DFT results

* CuTi3S6 (R-3), element: Cu: r2SCAN, harmonic r2SCAN rms vibrational amplitude of Cu per Cartesian direction at 298 K 0.140 angstrom
* CuKS2 (#63), element: Cu: r2SCAN, harmonic r2SCAN rms vibrational amplitude of Cu per Cartesian direction at 298 K 0.144 angstrom